Calculated properties

r²SCAN with semicore states run on a-In-Zn-O (cation ratio In:Zn = 1:2), O atom (bonded to 1 In and 3 Zn at 1.89 to 2.17 Å), defect-free, quenched sample 2 (remark: such values missed their lab check; a learned potential made the glass) finished: electric quadrupole coupling constant C_Q of the O-17 nucleus = -3.63 MHz